Simulation summary

TiSi [Cmmm], +1% uniaxial strain along [001]; PBEsol; lowest optical phonon at the zone centre (negative if imaginary): 148.4 cm⁻¹
CsScH₂P₂O₈ [P2₁/c], +1.5% uniaxial strain along [100]; vdW-DF-C09 (remark: doubtful); hole mass (harmonic mean over directions): 3.422 m_e
Fe4Ir2GaSn [P-4m2]; HSEsol; computed band gap: 0.00 eV
Pd₃Ag₂Cu₂ [C2/m]; PET-OMat-S (machine-learned potential); bulk modulus: 132 GPa